Simulation summary

Within SCAN0, tetragonal LiCuAg2ZrSe4 (space group P-42m, no. 111) (remark: doubtful: it includes the strain energy of another functional's geometry) is found to have an energy of mixing ΔE_mix (reference states: LiAg3ZrSe4 and LiCu3ZrSe4, both in space group P-43m) of -11.01 meV/atom.
trigonal TiSnS2Se2 (space group P-3m1, no. 164) was studied in r²SCAN50 (remark: doubtful), where its computed max. energy gap near E_F equals 3.292 eV and its computed gap between the highest occupied and lowest unoccupied levels equals 3.292 eV.
Within HSE06 hybrid DFT, the (100) surface of GaAl2N3 (space group C2/m) (18.5 Å film) is found to have an IP of 5.2 eV.
Within DFT (PBEsol), the rhombohedral RhNiSi4(11-20) surface (space group R-3m, no. 166) (d_slab = 5.8 Å) is found to have an E_vac − E_F of 4.9 eV.
Within HSE06 hybrid DFT, CuAgAs2O4 (space group P1) (remark: doubtful: it includes the strain energy of another functional's geometry) is found to have an energy of mixing ΔE_mix (reference states: CuAsO2 and AgAsO2, both in space group C2) of 20.30 meV/atom.
the tetragonal Nb5S2(110) surface (space group I4/mmm, no. 139) (d_slab = 9.5 Å) was studied in MACE-MPA-0 (machine-learned potential), where its surface formation energy equals 1.4 J/m^2.
Cl incorporated on the Te sublattice (site 2 of 2) in orthorhombic La4AsTe3 (space group Cmmm, no. 65) (1 out of 12) was studied in r2SCAN meta-GGA, where its DOS near E_F (about ±0.4 eV) equals 0.542 states/eV per atom.
Within HSE06 hybrid DFT, a neutral Pd-on-Ca antisite (16-fold site) in monoclinic Ca3Pd7Ag2 (space group C2/m, no. 12) (relative to the pure elements, supercell of 36 atoms) (remark: doubtful: it includes the strain energy of another functional's geometry) is found to have an E_form of 2.3 eV.
A neutral Ir vacancy (8-fold site) in Ir2Ni3Cu3Al8 (space group P4mm) (32-atom cell) was studied in r2SCAN meta-GGA, where its mean outward relaxation of the nearest neighbours around the defect equals -0.100 angstrom and its maximum atomic displacement in the host lattice equals 0.140 angstrom.
Within HSE06 hybrid DFT, triclinic ZnVO3 (space group P-1, no. 2) is found to have a computed band-gap energy of 3.0 eV.
Within mBEEF, Se incorporated on the S sublattice (site 1 of 5) in rhombohedral Mg2Pb2SnS5 (space group R3m, no. 160) (1 out of 15) is found to have a computed max. energy gap near E_F of 0.757 eV and a computed gap between the highest occupied and lowest unoccupied levels of 0.757 eV.
Within PET-MAD-S 1.6 (machine-learned potential), CdHg4S2Se3 (space group Cm) is found to have an E_form of -0.4 eV/atom.
Within DFT (PBEsol), I substituting for Cl in LuWO4Cl (space group P-1) (1 in 4) is found to have a substitutional energy of 1.1 eV.
A neutral Al vacancy defect in tetragonal Ca2Rh4AlSi3 (space group P-4m2, no. 115) (relative to the pure elements, supercell of 40 atoms) was studied in rev-vdW-DF2 (remark: doubtful: it includes the strain energy of another functional's geometry), where its E_form equals 1.3 eV.
A thin (100)-oriented layer of YMn2GeSi (approximately 8 Å thick) was studied in HSE06 hybrid DFT, where its DOS near E_F (about ±0.2 eV) equals 0.375 states/eV per atom, its near-E_F spin polarization equals 16.46 % and its largest single-site spin moment (m_max) equals 3.838 Bohr magnetons.
Within r2SCAN meta-GGA, orthorhombic Al5As2P2Sb (space group Imm2, no. 44) is found to have a density of 3.378 g/cm3, an average nearest-neighbor distance ⟨d_NN⟩ of 2.423 angstrom, a unit-cell parameter a of 4.022 angstrom, a cell parameter along the b axis of 20.11 angstrom, a lattice parameter c of 5.692 angstrom and an average nearest-neighbor distance around As (CN = 4) of 2.463 angstrom.